{"formula": "baddeleyite-type HfO2", "case": "Al_Hf–Li_i pair, charge +1, spin 1/2, about C1 symmetry, nucleus: Hf with 7 O at 2.06 to 2.21 Å, 3.19 Å from the atom with the most spin", "xc": "HSE06", "remark": "the isotropic part lacks core polarization", "Hf-177 isotropic HFCC [MHz]": -8.26, "dipolar ¹⁷⁷Hf hyperfine coupling constant T (A∥ = a_iso + 2T) [MHz]": -0.40}
{"formula": "HfZrO4", "sg": "No. 7", "case": "C_O–C_O pair, polar orthorhombic phase, Hf and Zr in alternate (001) planes, charge -1, spin 1/2, on the O site with 2 Hf and 2 Zr at a mean 2.19 Å and the O site with 2 Hf and 2 Zr at a mean 2.19 Å, about C1 symmetry, nucleus: Hf with 6 O at 2.04 to 2.28 Å and 1 C at 2.48 Å, 3.55 Å from the atom with the most spin, mean of 2 alike", "xc": "HSE06", "remark": "hardly checked against measurements for such a metal; this charge is never the stable one; the orbital term is left out, and may be large; the isotropic part lacks core polarization", "Hf-177 isotropic HFCC [MHz]": 79.0, "dipolar ¹⁷⁷Hf hyperfine coupling constant T (A∥ = a_iso + 2T) [MHz]": 5.51}
{"formula": "zircon-type HfSiO4", "case": "F_O–H_i pair, charge -1, spin 1/2, about C1 symmetry, nucleus: Hf with 7 O at 2.16 to 2.34 Å and 1 F at 2.26 Å, with the most spin", "xc": "r2SCAN on HSE06 geometries", "remark": "hardly checked against measurements for such a metal; this charge is never the stable one; the orbital term is left out, and may be large; the isotropic part lacks core polarization", "Hf-177 isotropic HFCC [MHz]": -16.4, "dipolar ¹⁷⁷Hf hyperfine coupling constant T (A∥ = a_iso + 2T) [MHz]": -10.6}